formula; case; theory; remark; thermochemical threshold energy at 0 K [eV]
the gas-phase dissociative electron attachment e⁻ + AsH2(NCO) → AsH2⁻ + NCO; -; r2SCAN-D4//ωB97X-D3(BJ); not checked against measurements; 1.88
gas-phase dissociative ionization e⁻ + RuCp(SiH3)(CO)2 → Ru(SiH3)(CO)2 + Cp⁺ + 2 e⁻; -; B2GP-PLYP-D3(BJ)//ωB97X-D3(BJ); not checked against measurements; 13.24
gas-phase DEA channel MoCl₅(NCO) + e⁻ → MoCl₅⁻ + NCO; -; r2SCAN-D4//ωB97X-D3(BJ); not checked against measurements; -1.93
gas-phase dissociative ionization e⁻ + SiPh(OMe)2 → Si(OMe)2 + Ph⁺ + 2 e⁻; -; B2GP-PLYP-D3(BJ)//ωB97X-D3(BJ); not checked against measurements; 10.37
gas-phase dissociative electron attachment e⁻ + Re(O)Me → ReO + CH3⁻; -; PBE0-D3(BJ)//ωB97X-D3(BJ); "not checked against measurements; a ground state's spin is unsure; lacks the spin-orbit correction"; 3.30
gas-phase dissociative ionization e⁻ + BH2Et → BH2⁺ + C2H5 + 2 e⁻; -; PBE0-D3(BJ)//ωB97X-D3(BJ); not checked against measurements; 12.66
gas-phase DEA channel Li(allyl) + e⁻ → allyl⁻ + Li; -; r2SCAN-D4//ωB97X-D3(BJ); not checked against measurements; 1.63
electron-induced dipolar dissociation (DD) of an isolated Zn(CF₃) molecule into Zn⁺ and [CF₃]⁻; -; PBE0-D3(BJ)//ωB97X-D3(BJ); not checked against measurements; 8.48
gas-phase DEA channel SeCl(NH₂) + e⁻ → SeCl⁻ + NH₂; -; PBE0-D3(BJ)//ωB97X-D3(BJ); not checked against measurements; 0.25
gas-phase dissociative ionization e⁻ + ZnCl(hfac) → ZnCl + hfac⁺ (rearranged) + 2 e⁻; hfac: hexafluoroacetylacetonato; B2GP-PLYP-D3(BJ)//ωB97X-D3(BJ); not checked against measurements; 14.40
gas-phase dissociative electron attachment e⁻ + InMe(SiMe3) → InMe + SiMe3⁻; -; B2GP-PLYP-D3(BJ)//ωB97X-D3(BJ); not checked against measurements; 0.31
H-loss channel giving SiHNH⁻ in DEA to gaseous SiH₂=NH; parent molecule: silanimine; CCSD(T)//ωB97X-D3(BJ); not checked against measurements; 1.71
gas-phase dissociative ionization e⁻ + MgCl(OtBu) → MgCl⁺ + OtBu + 2 e⁻; -; PBE0-D3(BJ)//ωB97X-D3(BJ); not checked against measurements; 11.68
gas-phase dissociative electron attachment e⁻ + ZrCl2(NEtMe) → ZrCl2 + NEtMe⁻; -; B2GP-PLYP-D3(BJ)//ωB97X-D3(BJ); not checked against measurements; 3.65
ionizing collision of an electron with a free RuO₂H₂ molecule producing Ru(O)H₂ + O⁺ + 2e; -; ωB97M-V//ωB97X-D3(BJ); not checked against measurements; 18.87
gas-phase dissociative electron attachment e⁻ + SiH(NHMe) → SiH⁻ + NHMe; -; ωB97M-V//ωB97X-D3(BJ); not checked against measurements; 3.23